Calculated properties

According to r2SCAN, the (001) surface of Mn3B (Cmcm) (ending in MnB over Mn) has a work function Φ of 4.18 eV.